Within r²SCAN+rVV10, Ge(111) with one H on every top Ge atom after H→Cl exchange of 2.4 per nm² (1.25 nm² cell) (remark: this method missed its lab check on level shifts) is found to have a vacuum-referenced VBM of the slab's upper half of -5.37 eV and a conduction band minimum of the slab's upper half relative to vacuum of -4.58 eV. Within HISS, N on Si's site with added H near the interface of SiO2 on Si0.75Ge0.25(001) strained to Si (2.4 Å into the Si0.75Ge0.25 from interface 1) (remark: one site in one model; includes a wider rearrangement of the stack; not checked against measurements) is found to have a H binding energy at fixed charge state q = +1 (free-atom reference, positive = bound) of 2.46 eV, a H binding energy at fixed charge state q = 0 (free-atom reference, positive = bound) of 2.41 eV, a H binding energy at fixed charge state q = -1 (free-atom reference, positive = bound) of 2.47 eV, a H binding energy E_b (free-atom reference, E_F at the Si0.75Ge0.25 VBM, positive = bound) of 2.46 eV, a binding energy relative to an isolated H atom with the Fermi level at midgap of Si0.75Ge0.25 (positive = bound) of 2.41 eV and a binding energy with respect to free atomic hydrogen for a Fermi level at the Si0.75Ge0.25 conduction-band edge (positive means favourable) of 2.47 eV. Within optB88-vdW//rev-vdW-DF2, the reaction Ir(EtCp)(cod)* → Ir(cyclo[CCH2CH2CHCHCH2CH2CH])(EtCp)* + H* on Ir(211) precovered with 1.1 (EtCp) per nm² (1.82 nm² cell, cod: 1,5-cyclooctadiene) (remark: the same calculation in rev-vdW-DF2 missed its lab check on clean surfaces' barriers; the barrier may be far too high, as the path may not begin at the reactant's lowest pose; the layer rearranges into a higher form than its reference, and a lower one may exist; the search may have missed a lower arrangement of the layer; any barrier to entering the layer is left out) is found to have a transition-state energy relative to the gas-phase reactant of -2.70 eV. The etch step (*Si)GeCl3 + Cl(g) → *Si• + GeCl4(g) (Cl• breaking the last Ge-Si back bond, from the Ge side; once the site has reacted with 2 Cl2) on Si0.5Ge0.5(100)-(2×1), with one Cl on each dimer atom (at a site where one Ge atom starts bonded to Cl at 2.17, Cl at 2.17, Cl at 2.17, Si at 2.52 Å, 1.22 nm² cell) was studied in HSE06-D3(BJ)//r²SCAN+rVV10 (remark: not checked against measurements; includes the strain of a crowded layer; one random arrangement of the alloy; without the halogen atom's spin-orbit coupling), where its adsorption energy of the unreacted molecule (negative = exothermic) equals -0.29 eV and its energy change of reaction, separated reactants to products after desorption equals -3.14 eV. Within PBE0-D3(BJ)/SMD//B3LYP-D4 with no outer waters and a literature proton hydration energy, the aqueous equilibrium [Cd(C2H6O7P2)(H2O)4] ⇌ [Cd(C2H5O7P2)(H2O)4]⁻ + H⁺ (ligand, in any protonation state: 1-hydroxyethane-1,1-diphosphonate) (remark: the same calculation in ωB97M-V/SMD missed its lab check; the method's mean absolute error on like measurements is 4.1 log units) is found to have an acidity constant pK_a at 25 °C of 7.9. the surface step SiH3CH3(ads) → CH3(ads) + SiH3(ads) on Co/Si-terminated CoSi(100) with a preadsorbed acac coverage of 2.6 nm⁻² (1.56 nm² cell, acac: acetylacetonate) was studied in RPBE//rev-vdW-DF2 (remark: not checked against measurements), where its reaction energy with each species adsorbed separately equals 1.28 eV. Within DD-PBE0 on HSE06 geometries, the complex formed by Ti on the Zr site and C on the O site (TiZr–CO) in monoclinic zirconia in #14 (charge -1, spin 1/2, on the O site with 4 Zr at a mean 2.21 Å, about C1 symmetry, nucleus: Zr with 6 O at 2.04 to 2.32 Å and 1 C at 2.26 Å, 2.26 Å from the atom with the most spin) (remark: this charge is never the stable one) is found to have an integrated spin magnetization in the atom's Voronoi volume of 0.028 electrons. Within r²SCAN+rVV10, the band of the N-H stretch of NH bonded to two Si (2 modes per cell) on amorphous Si3N4 with 4.3 F and 4.3 NH per nm² (1.2 nm² cell) (remark: one small patch, and a learned potential made the glass) is found to have a mean bond distance of the stretching bonds of 1.010 Å and a longitudinal Cartesian force constant between the bonded atoms of 43.0 eV/Å².